orthorhombic Na$_{3}$Pt$_{4}$Ga$_{7}$ (Immm); r2SCAN; bulk modulus: 61 GPa
monoclinic PbTiO$_{4}$ (P2$_{1}$/c); r²SCAN+rVV10; bulk modulus: 142 GPa
monoclinic Li$_{3}$MnScTiO$_{6}$ (C2); r²SCAN+U; bulk modulus: 114 GPa
triclinic Li$_{2}$H$_{4}$TeO$_{6}$ (P1); r²SCAN+rVV10; bulk modulus: 56 GPa
tetragonal CsIn$_{2}$Al$_{2}$Sb$_{3}$Te$_{2}$ (P$\bar{4}$m2); r²SCAN+rVV10; bulk modulus: 36 GPa
orthorhombic LaDy$_{5}$Al$_{6}$O$_{18}$ (Pmc2$_{1}$); r2SCAN; bulk modulus: 208 GPa
cubic Fe$_{4}$Co$_{3}$Ir (Im$\bar{3}$m); r2SCAN; bulk modulus: 203 GPa
CuAlSn2P4 (I-4); r2SCAN; bulk modulus: 80 GPa
TlIn5GaO9F3 (P1); r²SCAN+rVV10; bulk modulus: 160 GPa
tetragonal aluminium tantalate (P$\bar{4}$2$_{1}$m); r2SCAN; bulk modulus: 240 GPa
tetragonal Ba$_{7}$Bi$_{3}$ (I4/mmm); r²SCAN+rVV10; bulk modulus: 21 GPa
orthorhombic zinc tin nitride (Pna2$_{1}$); PBEsol; bulk modulus: 148 GPa
orthorhombic Ca$_{2}$NiCu$_{2}$ (Immm); r2SCAN; bulk modulus: 61 GPa
antiperovskite La$_{3}$AlN; r2SCAN; bulk modulus: 69 GPa
cubic RuZn$_{6}$ (Fm$\bar{3}$m); r2SCAN; bulk modulus: 121 GPa
ZnVO3F (Pca21); r²SCAN+rVV10; bulk modulus: 152 GPa
rhombohedral RbCu$_{9}$Sn$_{4}$ (R$\bar{3}$m); r²SCAN+rVV10; bulk modulus: 66 GPa
tetragonal La$_{2}$EuO$_{2}$ (I4/mmm); r2SCAN; bulk modulus: 31 GPa
orthorhombic copper(II) selenate (Pnma); r²SCAN+U+rVV10; bulk modulus: 70 GPa
tetragonal calcium magnesium silicide (P4/nmm); r2SCAN; bulk modulus: 52 GPa
1T-hafnium ditelluride; r²SCAN+D4; bulk modulus: 25 GPa
hexagonal Mo$_{4}$Be$_{3}$B$_{5}$ (P6$_{3}$/mmc); LDA; bulk modulus: 293 GPa
orthorhombic Co$_{5}$Ni$_{3}$B$_{4}$ (Amm2); r2SCAN; bulk modulus: 271 GPa
double perovskite Ba$_{2}$ScNbO$_{6}$; r2SCAN; bulk modulus: 160 GPa